Calculated properties

## Ba3 C3 Co1 N3 in P63/m, #176, at 300 K
r2SCAN results
median phonon MFP for thermal transport: 39 nm
median group velocity vg of the heat carriers: 1.9 km s⁻¹
median phonon lifetime (heat-carrying modes): 16 ps

## Cu2 Nd2 O5 in Pbam, #55, at 300 K
r2SCAN results
phononic part of the thermal conductivity: 2.7 W/mK
isotope-pure lattice thermal conductivity (LTC): 2.7 W/mK
κ_lat (grain size 100 nm): 2.3 W/mK
phonon thermal diffusivity Dph: 0.93 mm²/s
CV: 2.88 MJ/(m³ K)
heat-capacity-weighted phonon–phonon linewidth in per cent of frequency: 4.4

## hexagonal elpasolite Cs2NaGaF6
r2SCAN results
αe: 4.32
electron polaron binding energy Ep: 155 meV
e⁻ polaron eff. mass: 1.4 mₑ
mean longitudinal optical phonon energy: 34 meV

## C14H12CdN8S2 in P-1, #2, electron carriers
r2SCAN + spin-orbit coupling results
remark: The electrons are so heavy that they may hop rather than move in bands, which the calculation assumes
Seebeck coefficient at 300 K and a carrier concentration of 1e+18 cm⁻³: -709 μV K⁻¹
Seebeck coefficient at 300 K and a carrier concentration of 1e+19 cm⁻³: -510 μV K⁻¹
Seebeck coefficient at 300 K and a carrier concentration of 1e+20 cm⁻³: -311 μV K⁻¹
Seebeck coefficient at 300 K and a carrier concentration of 1e+21 cm⁻³: -111 μV K⁻¹

## 6H-perovskite Ba3NiRu2O9
r2SCAN+U results
rms displacement of Ba along c at 298 K: 0.087 angstrom
r.m.s. amplitude of thermal vibration of Ba transverse to the c-axis at T = 298 K: 0.079 angstrom
rms displacement of Ni along c at 298 K: 0.067 angstrom
r.m.s. amplitude of thermal vibration of Ni transverse to the c-axis at T = 298 K: 0.068 angstrom
rms displacement of Ru along c at 298 K: 0.059 angstrom
r.m.s. amplitude of thermal vibration of Ru transverse to the c-axis at T = 298 K: 0.059 angstrom

## Al1 Ga3 N4 in Pm, #6, at 600 K
r2SCAN results
κph ∥ a: 50 W/mK
κph ∥ b: 66 W/mK
κL along c: 52 W/mK

## Y3HfN4 in Cmmm
r2SCAN results
remark: without LO-TO splitting
maximum zone-center phonon frequency (no LO-TO splitting): 599 cm⁻¹

## Ba2Si in Pnma
r2SCAN results
one-dimensional r.m.s. amplitude of vibration of barium atoms at 0 K: 0.047 angstrom
one-dimensional r.m.s. amplitude of vibration of silicon atoms at 0 K: 0.064 angstrom

## F6 Mo1 W1 in R-3, #148, at 300 K
r2SCAN+U results
κph ∥ a: 5.7 W/mK
κph ∥ b: 5.7 W/mK
κL along c: 8.9 W/mK

## Nb1 S4 Tl3 in I-43m, #217
HSE06 results
high-frequency dielectric constant: 6.50
refractive index: 2.55
birefringence δ: 0.000
reflectance R (hν < Eg): 0.191
electronic polarizability: 34.4 Å³ per formula unit

## C1 Cs1 N5 O2 in C2/c, #15, electron carriers
HSE06 + spin-orbit coupling results
remark: The electrons are so heavy that they may hop rather than move in bands, which the calculation assumes
Seebeck coefficient at 300 K and a carrier concentration of 1e+18 cm⁻³: -780 μV K⁻¹
Seebeck coefficient at 300 K and a carrier concentration of 1e+19 cm⁻³: -582 μV K⁻¹
Seebeck coefficient at 300 K and a carrier concentration of 1e+20 cm⁻³: -384 μV K⁻¹
Seebeck coefficient at 300 K and a carrier concentration of 1e+21 cm⁻³: -193 μV K⁻¹

## Fe1 Li3 N2 in Ibam, #72, at 300 K
r2SCAN results
median speed of heat-carrying phonons along the lowest-κ direction: 4.5 km s⁻¹
τ_median of heat carriers along the axis of smallest κ: 8.0 ps